compound, case, functional, remark, per-cell infrared absorption intensity for light polarized normal to the surface [km/mol]
alpha-cristobalite SiO2 (101) surface carrying 4.9 × 10¹⁴ single silanols/cm², "band of the skeletal bend at C bonded to three C and Ru (2 modes per cell) at the reacting site before the step O-Ru(EtCp)* + N2H4 → O-Ru(NHNH2)* + EtCpH (earlier: Ru(EtCp)(dmpd) binds at O-H and loses dmpd as Hdmpd; dmpd = 2,4-dimethylpentadienyl), 1.6 nm² surface cell", r²SCAN+rVV10, not checked against measurements, 2.1